First-principles data

## ordered Cs0.5Na0.5AgSe [#164]
SCAN results
remark: doubtful: it includes the strain energy of another functional's geometry
formation energy: -0.74 eV per atom

## Hf2ZnGa [P4/mmm]
r2SCAN results
volume: 17.8 Å³ per atom

## LaTi2PdRh [I4mm]
HSE06 results
volume: 20.2 Å³ per atom

## Sc3In2Al [#123]
rev-vdW-DF2 results
theoretical band gap: 0.00 eV

## ordered Sc0.5Ga0.5N [#156], -3% strain applied along the [1-100] axis
HSE06 results
theoretical smallest direct gap: 3.449 eV
energy relative to the unstrained cell: 7.024 meV/atom
uniaxial stress, positive in tension: -5.736 GPa

## AlPS4 [#82]
TASK results
remark: doubtful
hole mass (harmonic mean over directions): 1.104 m_e

## Cs2H2FCl3 [#42], +2.4% strain applied along the [100] axis
PBEsol results
volume: 27.6 Å³ per atom

## NiAgIn4 [#123]
HISS results
remark: without LO-TO splitting
highest zone-center phonon: 189 cm⁻¹

## Lu3CuO6 [#2], +3% strain applied along the [100] axis
r2SCAN results
lowest optical phonon at the zone centre (negative if imaginary): 70.48 cm⁻¹

## CaCo2SiGa [#107]
HSE06 results
formation energy: -0.23 eV per atom

## ordered YAl0.5In0.5O3 [#8]
MACE-MPA-0 (machine-learned potential) results
volume: 13.2 Å³ per atom

## RhCu2Al [#123]
PET-OMAD-S (machine-learned potential) results
bulk modulus: 170 GPa